Simulation summary

[DFT-r2SCAN] La3Rh2In3 intermetallic in P-62m, hexagonal, in the Sc3Rh2In3 lattice: N(E) within ~0.2 eV of EF = 0.690 states/eV per atom
[DFT-PBEsol] WIr4Al3 intermetallic in P4/mmm, tetragonal, in the WCu4Al3 lattice: N(E) within ~0.2 eV of EF = 0.291 states/eV per atom
[DFT-HSE06] Nb2Pd in I4/mcm, on the lattice of Nb2Ni: N(E) within ~0.2 eV of EF = 0.841 states/eV per atom
[HISS] cobalt silicide Co3Si in Fm-3m, cubic: N(E) within ~0.2 eV of EF = 0.361 states/eV per atom, spin polarization around the Fermi energy = -40.23 %, maximum spin magnetic moment on a single atom = 1.986 Bohr magnetons
[DFT-PBEsol] Mg2RuGa3 intermetallic in R-3m, rhombohedral, biaxially strained by -2% in the (0001) plane: N(E) within ~0.2 eV of EF = 0.371 states/eV per atom, strain energy per atom = 7.759 meV/atom, average in-plane stress (σxx + σyy)/2 (tensile > 0) = -3.968 GPa
[r2SCAN+rVV10] hafnium ruthenium phosphide HfRu2P2 in I4/mmm, tetragonal: N(E) within ~0.2 eV of EF = 0.324 states/eV per atom
[DFT-r2SCAN] Ga2Al2PN3 in P3m1: N(E) within ~0.2 eV of EF = 0.048 states/eV per atom
[mBEEF] Hf3S2SeTe3 in R3, rhombohedral, -3% biaxial strain in (0001), no Poisson relaxation: N(E) within ~0.2 eV of EF = 0.234 states/eV per atom
[PBEsol+SOC] bismuth indium oxide Bi3InO in Pm-3m, cubic: N(E) within ~0.2 eV of EF = 0.380 states/eV per atom
[r2SCAN+SOC] HfNi4Cu in F-43m: N(E) within ~0.2 eV of EF = 0.585 states/eV per atom
[SOGGA] TaRuIrCo in Pmmm: N(E) within ~0.2 eV of EF = 0.844 states/eV per atom, average band velocity magnitude at EF = 3.969 10⁵ m/s
[DFT-r2SCAN] NaAgAsCl6 in C2 (remark: doubtful: the average over energy may be far from the value at the Fermi level itself, and can even change the other way): N(E) within ~0.2 eV of EF = 0.554 states/eV per atom
[DFT-r2SCAN] Sr2In intermetallic in I4/mmm, tetragonal: N(E) within ~0.2 eV of EF = 0.727 states/eV per atom, average band velocity magnitude at EF = 5.220 10⁵ m/s, direction-averaged Drude plasma frequency = 4.030 eV, in-plane Drude plasma frequency = 3.983 eV, unscreened plasma frequency along c = 4.122 eV, (ρλ)_avg over directions = 19.04 10⁻¹⁶ Ω m²
[HSE12s] CaPd2Zn2 in I4/mmm: N(E) within ~0.2 eV of EF = 0.303 states/eV per atom
[DFT-r2SCAN] WTi5 intermetallic in R32, rhombohedral, in the WAl5 lattice: N(E) within ~0.2 eV of EF = 1.111 states/eV per atom
[DFT-PBEsol] Nb3Cu in Pm-3n: N(E) within ~0.2 eV of EF = 1.369 states/eV per atom, G_VRH = 71.82 GPa, modulus of elasticity (Hill average) = 190.6 GPa, second-order elastic constant C11 = 332.3 GPa, second-order elastic constant C12 = 109.1 GPa, second-order elastic constant C44 = 53.06 GPa
[DFT-HSE06] CdGePAs in R3m, rhombohedral: N(E) within ~0.2 eV of EF = 0.086 states/eV per atom
[r2SCAN+rVV10] Mg3Pt2Cu intermetallic in Cmmm, orthorhombic: N(E) within ~0.2 eV of EF = 0.318 states/eV per atom
[DFT-PBEsol] TaWGeSi3 in P4mm, +1.6% biaxial strain in the (100) plane: N(E) within ~0.2 eV of EF = 0.244 states/eV per atom, strain energy per atom = 8.414 meV/atom, average in-plane stress (σxx + σyy)/2 (tensile > 0) = 5.849 GPa
[DFT-r2SCAN] HfZrIn in I4mm: N(E) within ~0.2 eV of EF = 0.918 states/eV per atom, average band velocity magnitude at EF = 3.862 10⁵ m/s, direction-averaged Drude plasma frequency = 4.657 eV, in-plane Drude plasma frequency = 5.020 eV, unscreened plasma frequency along c = 3.828 eV, (ρλ)_avg over directions = 10.63 10⁻¹⁶ Ω m²
[DFT-r2SCAN] MoP (molybdenum monophosphide) in I4_1md, tetragonal: N(E) within ~0.2 eV of EF = 0.565 states/eV per atom, average band velocity magnitude at EF = 4.203 10⁵ m/s, direction-averaged Drude plasma frequency = 4.582 eV, in-plane Drude plasma frequency = 4.473 eV, unscreened plasma frequency along c = 4.793 eV, (ρλ)_avg over directions = 11.02 10⁻¹⁶ Ω m²
[DFT-PBEsol] Ti2V2Pt intermetallic in I4/mmm, tetragonal: N(E) within ~0.2 eV of EF = 0.979 states/eV per atom, G_VRH = 60.94 GPa, modulus of elasticity (Hill average) = 164.7 GPa, second-order elastic constant C11 = 253.1 GPa, second-order elastic constant C12 = 145.2 GPa, second-order elastic constant C13 = 147.2 GPa
[r2SCAN+rVV10] PdAuNiSn2 in P3m1: N(E) within ~0.2 eV of EF = 0.369 states/eV per atom
[vdW-DF-cx] Rh2GeSb in Pmc2_1, orthorhombic: N(E) within ~0.2 eV of EF = 0.191 states/eV per atom
[DFT-HSE06] sodium cadmium fluoride Na3CdF6 in R3, rhombohedral (remark: doubtful: the average over energy may be far from the value at the Fermi level itself, and can even change the other way): N(E) within ~0.2 eV of EF = 0.938 states/eV per atom
[DFT-PBEsol] zirconium zinc germanide Zr2Zn3Ge in Pmm2, orthorhombic: N(E) within ~0.2 eV of EF = 0.419 states/eV per atom
[DFT-r2SCAN] LaZnGa intermetallic in Ima2, orthorhombic: N(E) within ~0.2 eV of EF = 0.384 states/eV per atom, direction-averaged Drude plasma frequency = 2.162 eV, (ρλ)_avg over directions = 41.74 10⁻¹⁶ Ω m²
[r2SCAN+SOC] TiTaCu intermetallic in P4/nmm, tetragonal, at 3 GPa: N(E) within ~0.2 eV of EF = 0.905 states/eV per atom
[WC] Ru3PdAl4 in Pmmm: N(E) within ~0.2 eV of EF = 0.521 states/eV per atom
[vdW-DF3-opt2] ZrRh3 in Pm-3m, on the lattice of TiRh3: N(E) within ~0.2 eV of EF = 0.793 states/eV per atom, average band velocity magnitude at EF = 4.832 10⁵ m/s
[DFT-HSE06] barium aluminum germanide BaAl2Ge2 in I4/mmm, tetragonal: N(E) within ~0.2 eV of EF = 0.147 states/eV per atom
[DFT (LDA)] MgCdCu2 intermetallic in I4/mmm, tetragonal, in the MgAgCu2 lattice: N(E) within ~0.2 eV of EF = 0.286 states/eV per atom, average band velocity magnitude at EF = 10.72 10⁵ m/s